Computed values

Ni at the coincidence-site interface formed by joining Cu(111) to Ru(0001), preferred site, one solute per 0.72 nm², interface cell of 13:12 surface cells, relative rotation 16.1°, strain applied to Ru -2.7% and -2.7% by r²SCAN (remark: an idealized interface, with no sites tried inside the Ru) => shortest Ni-Cu distance from the solute 2.46 Å, shortest Ni-Ru distance from the solute 2.61 Å, Bader charge of the Ni solute -0.06 e, Hirshfeld magnetic moment of the Ni solute 0.00 μB, Voronoi volume of the Ni solute 11.8 Å³
Ni at the Σ5 symmetric tilt grain boundary on the (310) plane with [001] tilt axis in fcc Cu, preferred segregation site, areal solute density 1/0.81 nm⁻² by r²SCAN => shortest Ni-Cu distance from the solute 2.43 Å, Bader charge of the Ni solute -0.08 e, Voronoi volume of the Ni solute 11.2 Å³